First-principles data

Task: estimate the DFT (PBE) result for Ba3HfTi2O9 (space group Amm2) (remark: doubtful: it includes the strain energy of another functional's geometry).
Answer: formation energy from the elements -3.2 eV/atom